Simulation summary

Compound	Symmetry	Functional	Density of states within about 0.4 eV of the Fermi energy [states/eV per atom]
Ba3Al2SnO9	P-3m1	vdW-DF	0.759
monoclinic Hf2GaSi2	C2/m	PBEsol	0.399